With PBEsol, we obtain for the Mo_B defect in cubic boron arsenide (net charge -1 e) (remark: from a small supercell, whose images affect the defect strongly) a diagonal element of the isotropic on-site force-constant matrix of Mo of 25.6 eV/Å².
With HSE06, we obtain for the Mo_Si defect in beta-silicon carbide (net charge +2 e) (remark: from a small supercell, whose images affect the defect strongly) a diagonal element of the isotropic on-site force-constant matrix of Mo of 34.9 eV/Å².